DFT results

compound  symmetry  system  functional  remark  result
Er$_{2}$Cu$_{2}$Pb  P4/mbm  -  r2SCAN, for the best-conducting or the mean polarisation  above a zero of ε1 at 2.70 eV that is too damped to count  lowest plasmon excitation energy (polarization-averaged or polarized along the best-conducting direction) 13.76 eV
RbAu$_{3}$Al$_{4}$  P4/mmm  -  DFT (r2SCAN)  -  E$_{form}$ -0.35 eV per atom
Ta$_{6}$Co$_{16}$Ge$_{7}$  Fm$\bar{3}$m  -  r2SCAN+DMFT at 600 K with a fixed double counting  -  resistivity change with the assumed scattering rate scaled by 0.1 56 %
CdSiP2  I-42d  -  PBEsol, with HSE06's band energies  -  weighted hole mobility μ(m*$_{DOS}$/m$_{e}$)^(3/2) 88 cm² V⁻¹ s⁻¹; basal-plane hole mobility (tetragonal, trigonal or hexagonal crystal) 250 cm² V⁻¹ s⁻¹
Ga2Al4O9  C2/m  -  r2SCANh  without LO-TO splitting  top zone-centre optical mode 839 cm-1
RbLuBeF$_{6}$  P2$_{1}$/m  -  HSE06, of the electrons alone, at long wavelengths  -  Δn 0.016; optical index n 1.449
HgHfS$_{2}$  R$\bar{3}$m  -  r2SCAN+D4  -  net magnetic moment μ 0.00 μ_B/atom
Ti3CoN  Cmcm  -  DFT (r2SCAN)  -  calculated density 5.71 g/cm³; energy relative to competing phases 34 meV atom⁻¹; energy of cohesion 5.72 eV per atom; total DOS at the Fermi energy 0.43 per eV per atom
CuGa$_{3}$As$_{2}$Te$_{2}$  C2  temperature: 300  Boltzmann equation in r2SCAN+rVV10  -  direction-averaged lattice contribution to the thermal conductivity at room temperature from Boltzmann transport theory at the r2SCAN level 12.17 W/(m K); lowest directional κ$_{L}$ at room temperature (r2SCAN, phonon BTE) 11.49 W/(m K); ratio of maximum to minimum directional lattice thermal conductivity at room temperature from the Boltzmann transport equation with the r2SCAN functional 1.15; average frequency-normalised phonon broadening at room temperature from r2SCAN including dispersion interactions 1.0 %; coherence fraction κ$_{C}$/(κ$_{P}$ + κ$_{C}$) at room temperature from r2SCAN BTE calculations 0.66 %
tantalum heminitride  P$\bar{3}$1m  -  DFT (r2SCAN)  -  V/N 13.3 Å³ per atom
Sr2NdBiO6  P21/c  -  DFT (r2SCAN)  -  calculated density 6.65 g/cm³; energy relative to competing phases -25 meV atom⁻¹
Dy$_{2}$NiReO$_{6}$  P2$_{1}$/c  -  r2SCAN+U  4f moments left out  maximum local magnetic moment 1.64 μ_B; saturation magnetic polarisation J$_{s}$ 0.10 T; E(lowest non-FM order) − E(FM) -79 meV per magnetic atom
YScO2  R-3m  -  DFT (r2SCAN)  -  E$_{form}$ -3.16 eV per atom
Zr$_{5}$Sn$_{3}$Si  P6$_{3}$/mcm  -  r2SCAN+rVV10  -  calculated density 7.35 g/cm³; energy relative to competing phases -50 meV atom⁻¹; energy of cohesion 5.83 eV per atom; total DOS at the Fermi energy 0.51 per eV per atom
V2C  P-31m  -  DFT (r2SCAN)  -  net magnetic moment μ 0.00 μ_B/atom
Sc$_{3}$SbTe$_{2}$  Immm  -  r2SCAN+rVV10  -  V/N 25.2 Å³ per atom